Within r2SCAN-D4//ωB97X-D3(BJ), the gas-phase dissociation ScPhCl2 → ScPhCl + Cl (remark: not checked against measurements) is found to have a bond dissociation energy at 0 K of 5.33 eV.
the reaction Ir(EtCp)(chd)* + O* → Ir(EtCp)* + cyclo[CH(O)CHCH2CH2CHCH]* on Ir(100) (chd: 1,3-cyclohexadiene) was studied in harmonic transition-state theory on optB88-vdW//rev-vdW-DF2 (remark: the same calculation in rev-vdW-DF2 missed its lab check on barriers; the path may rise further; only an estimate, as no saddle converged), where its log10 of the backward rate constant in s⁻¹ (300 °C, per site at unit coverages) equals -32.4.
The reaction As-Se + H2 → As-H + H-Se of one molecule with one As-Se bond in amorphous As2Se3 (at one 2.67 Å bond picked for a low transition state, with the attacked As bonded to 3 Se, and the leaving Se to 2 As at an angle of 108° to the bond) was studied in r2SCAN+rVV10 (remark: this method missed its lab check on reaction energies; a learned potential made the glass), where its free energy of reaction (each gas at 1 bar, 25 °C) equals 1.06 eV, its free energy of reaction (each gas at 1 bar, 400 °C) equals 1.53 eV and its free energy of reaction (each gas at 1 bar, 900 °C) equals 2.14 eV.
A C atom (in C2H5S; bonded to 2 H, C and S) of reacted EtSH (split into C2H5S (on Hf) and H (on O)) on bare non-crystalline HfO2 (areal coverage of 0.84 per square nanometer) was studied in r2SCAN+rVV10 (remark: one small patch, and a learned potential made the glass; other products may be lower), where its bond length C-H equals 1.09 Å, its bond length C-C equals 1.52 Å, its bond length C-S equals 1.84 Å and its height above the adsorbate-free surface's top heavy atom equals 1.4 Å.
bond-breaking attack by aqueous H2O2, whose O–O bond stays intact, on the Zr–O bond of the Zr-silicate model cluster Zr(OH)3–OSi(OH)3 (3 additional explicit H₂O, etchant at 1 mol L⁻¹, path starting with binding of the new group at the metal center) was studied in PBE0-D3(BJ)/SMD//B3LYP-D4 (remark: this method missed its lab check; the metal has fewer neighbors than in many solids, so may react far more easily than its film; the metal may hold too few waters; ωB97M-V's barriers on metals are below measured ones; forms with a further bridge, which can be much lower, were left out), where its Gibbs energy barrier at 25 °C (largest rise from the reactants or any minimum reached first) equals 46.5 kJ/mol and its log10 of the Eyring rate per bond in s⁻¹ (25 °C, 1 mol/L of etchant) equals 4.6.
an O3≡Si• dangling bond near the SiO2/Si0.75Ge0.25(001) interface, with the Si0.75Ge0.25 pseudomorphically strained to Si (3.6 Å into the amorphous SiO2 from interface 2, total charge 0, reaction: Si-H + H2S → Si-SH + H2) was studied in RPBE + transition-state theory with a kT/h prefactor (remark: one path at one site in one model; not checked against measurements), where its log10 of the zero-point-corrected forward rate per second (at 125 °C) equals -5.6 and its log10 of the zero-point-corrected forward rate per second (at 400 °C) equals 2.2.
Within r²SCAN, boron trapped by the carbon vacancy in NbC (niobium(IV) carbide) (Fm-3m) (remark: not checked against measurements) is found to have a log10 of the vacancies per host atom needed to trap half of the B (100 °C) of -43.7, a log10 of the vacancies per host atom needed to trap half of the B (400 °C) of -24.0 and a log10 of the vacancies per host atom needed to trap half of the B (800 °C) of -14.9.
a single Ni adatom on TiN(111), with a full layer of O in the places of the next N was studied in RPBE (remark: the same calculation in r2SCAN+rVV10 missed its lab check on barriers; an idealized termination), where its hopping diffusion barrier in the easiest direction equals 0.282 eV.
An O atom (bonded to 4 In; 3.56 Å from the defect) at an O vacancy (charge +2; the missing O was bonded to 3 In; nearest metals In at 2.0 Å, In at 2.0 Å, In at 2.2 Å, In at 3.4 Å and In at 3.4 Å) in amorphous InZnO_x (In/Zn = 2/1) was studied in r²SCAN (remark: such values missed their lab check; a learned potential made the glass; the sign means little, as η is near 1), where its quadrupole coupling C_Q of ¹⁷O equals 1.52 MHz and its field-gradient asymmetry η equals 0.91.
Within rev-vdW-DF2, Me-amd adsorbed on Ru(10-15) precovered with 23.6 B per nm² (1.69 nm² cell, Me-amd: N,N'-dimethylacetamidinate) (remark: the search may have missed a lower arrangement of the layer) is found to have a net Bader charge on the adsorbate of -0.73 e, a work function change on adsorption of -1.22 eV and a highest harmonic wavenumber of the adsorbate of 3077 cm-1.
Within rev-vdW-DF2//r2SCAN+rVV10, CO2 adsorbate on a clean GaAs(110) substrate (undissociated, 0.74 molecules/nm²) (remark: the same calculation in r2SCAN+rVV10 missed its lab check) is found to have an adsorption energy (negative if bound) of -0.22 eV.
Cl at a vacancy trap site in Au (gold) (Fm-3m) (Cl at a site neighboring 12 Au) was studied in r²SCAN, where its Bader charge of Cl equals -0.43 e and its Bader volume of Cl equals 17.4 Å³.
Within r²SCAN, an O atom (bonded to 3 In and 1 Zn; 3.68 Å from the defect) at interstitial H (charge +1; as a hydroxyl; nearest metals In at 2.8 Å, Zn at 2.8 Å, In at 2.9 Å, Ga at 3.4 Å and In at 3.7 Å) in amorphous phase of In-Ga-Zn-O with 10:1:1 cation stoichiometry (remark: such values missed their lab check; a learned potential made the glass; includes a lasting rearrangement of the glass) is found to have a quadrupole coupling C_Q of ¹⁷O of 1.53 MHz and a field-gradient asymmetry η of 0.41.
O migration by the interstitial mechanism in Mo2C (Pbcn) (at the highest saddle for diffusion in three dimensions, O next to 4 Mo and 3 C) was studied in r²SCAN, where its Bader charge of O equals -1.12 e and its Bader volume of O equals 8.0 Å³.
borosilicate glass (4 B : 15 Si) with a single Rh interstitial (charge q = 0, average of all cells) was studied in DD-PBE0 on r2SCAN geometries (remark: not checked against measurements; the glass is a bond-switching model), where its barrier to migrate 10 Å from its lowest site equals 0.79 eV.
Zr_Al at the Σ5 (310)[001] STGB of CsCl-type RhAl (preferred segregation site, areal solute density 1/0.84 nm⁻²) was studied in r²SCAN, where its shortest Zr-Rh distance from the solute equals 2.73 Å, its shortest Zr-Al distance from the solute equals 3.03 Å and its Voronoi volume of the Zr solute equals 16.5 Å³.
An isolated 1.69 nm thick (110) slab of Al2Sc (Fd-3m) (thickness 13 atomic layers, two Al-terminated surfaces, T = 300 K, I ∥ [001]) was studied in RPBE on rescaled r2SCAN geometries (remark: not checked against measurements), where its ballistic conductance per width equals 7.27 G₀/nm, its ballistic conductance per cross-sectional area equals 0.329 ×10¹⁵ S/m², its ratio to the bulk's ballistic conductance per area equals 0.629 and its ratio to the bulk's conductivity (at the same constant relaxation time) equals 0.404.
Within binary-encounter-Bethe (BEB) theory on G0W0 levels//ωB97X-D3(BJ), gaseous MgF(OH) (name: fluoro(hydroxo)magnesium) (remark: not checked against measurements) is found to have a total electron-impact ionization cross section at 12 eV of 0.0847 Å², a total electron-impact ionization cross section at 15 eV of 0.635 Å², a total electron-impact ionization cross section at 20 eV of 1.85 Å², a total electron-impact ionization cross section at 30 eV of 3.56 Å², a total electron-impact ionization cross section at 50 eV of 5.16 Å² and a total electron-impact ionization cross section at 70 eV of 5.67 Å².
the short-circuited TiN(111)/wz-Al0.67Sc0.33N(0001)/TiN(111) heterostructure with each electrode terminated by its Ti plane (8 cation planes thick, ordered alloy with zigzag chains of the rarer cation, rock-salt TiN strained to fit the film, single domain, with 1/3 O added for each outermost cation at its top interface, at the bottom electrode) was studied in RPBE on r2SCAN+rVV10 geometries (remark: the same calculation in r2SCAN+rVV10 missed its lab check; the electrode is strained by up to 5.6%; an interface reacted; sensitive to spin; carriers spilled into the film in r2SCAN+rVV10, so barriers and fields reflect a pinned band edge, not the interface; includes any change in the interface's bonding), where its change in the electron barrier on polarization switching (pointing away from the electrode minus toward it) equals -1.10 eV.
a regular Si-N bond near the interface of Si3N4 on the polar faces of Al0.25Ga0.75N (1.1 Å into the amorphous Si3N4 from interface 2, the N face, (000-1), of Al0.25Ga0.75N against Si3N4, total charge 0, reaction: Si-N + H2 → Si-H + H-N) was studied in r²SCAN (remark: one path at one site in one model; the bonds that change differ from those named; not checked against measurements), where its forward barrier equals 2.36 eV, its reverse barrier equals 2.18 eV and its reaction energy (final less initial state) equals 0.18 eV.
thermal ALD, film: CoSi, starting surface: CoSi(100), mixed Co/Si termination, pulse sequence: Co2(CO)8, SiHCl3, H2 (doses: 10 Pa for 2 s then 100 Pa for 10 s then 100 Pa for 10 s, with 5 s purges) was studied in a mean-field microkinetic model on optB88-vdW//rev-vdW-DF2 (worse than guessing on published processes) (remark: this model missed its lab check; growth from the precursor alone may be false; the model has no sink for the precursor's carbon, so any that stays limits growth; self-limited growth, off the film's composition, with solid SiO2 favoured), where its net Si growth per cycle (100 °C) equals 0.0085 atoms/nm².
An O atom (neighbours Zn at 1.85 Å (which has 3 O), Zn at 2.01 Å (4 O), Zn at 2.07 Å (4 O), In at 2.09 Å (5 O); 3.67 Å from the defect) at an O vacancy (charge +2; the missing O was bonded to 1 In and 2 Zn; nearest metals Zn at 2.0 Å, In at 2.1 Å, Zn at 2.4 Å, Zn at 3.4 Å and Zn at 3.4 Å) in amorphous InZnO_x (In/Zn = 1/1) was studied in HSE06 ΔSCF on r2SCAN geometries (remark: not checked against measurements; a learned potential made the glass; includes a lasting rearrangement of the glass; without the cell's charged background, about 0.2 eV higher per unit of positive charge), where its core-level O 1s binding-energy shift (relative to its element's mean in the defect-free film) equals 0.66 eV.
The etch step (*O)Si(CH3)3 + HF(g) + H2O(g) → *OH + H2O(g) + SiF(CH3)3(g) (HF breaking the last Si-O back bond, with H2O as the proton's relay) on α-cristobalite SiO2(101) surface with 2.4 trimethylsiloxy groups/nm² and 2.4 OH/nm² (A = 1.63 nm² per surface cell) was studied in ωB97M-V//r2SCAN+rVV10 (remark: not checked against measurements), where its co-adsorption energy of both molecules before reaction (negative if bound) equals -1.33 eV, its reaction energy (from the separated reactants to the separated products) equals -0.29 eV, its reaction energy (from the separated reactants to the adsorbed products, before desorption) equals -1.18 eV and its desorption energy of both gaseous products equals 0.90 eV.
Within binary-encounter-Bethe (BEB) theory on G0W0 levels//ωB97X-D3(BJ), gaseous RuOBr2 (name: dibromooxoruthenium) (remark: not checked against measurements; a ground state's spin is unsure) is found to have a peak total electron-impact ionization cross section of 14.9 Å² and an electron energy at the peak of the ionization cross section of 70 eV.